{"formula": "Ti₄MnRh", "sg": "P4/mmm, no. 123", "xc": "r²SCAN", "mean spins with what they induce (Mn) [μB]": 1.16}